DFT results

Q: What does r2SCAN on r2SCAN+rVV10 geometries give for a surface Zn atom (bonded to 3 O, and to N of the adsorbate; 1.5 Å below the adsorbate-free surface's top heavy atom) beside intact adsorbed Hf(NMe2)4 on clean surface of InGaZnO4 in the amorphous phase (surface coverage 0.86 nm⁻²) (remark: one small patch, and a learned potential made the glass; partly dissociated, with a bond stretched by over 18%)?
A: The net Bader charge of the zinc atom in the ground state is 1.23 e and the Bader charge on Zn in the core-hole state, including the charge of the hole is 1.80 e.

Q: What does r2SCAN on r2SCAN+rVV10 geometries give for a surface Zn atom (bonded to 3 O, and to Cl of the adsorbate; 1.3 Å below the adsorbate-free surface's top heavy atom) beside reacted SiCl4 (split into Cl3Si (on O) and Cl (on Zn)) on hydroxyl-terminated wurtzite ZnO(0001) with bridging OH at a surface density of 5.6 nm⁻² (surface coverage 0.92 nm⁻²) (remark: the slab has an unscreened polarization field; other products may be lower)?
A: The net Bader charge of the zinc atom in the ground state is 1.24 e and the Bader charge on Zn in the core-hole state, including the charge of the hole is 1.82 e.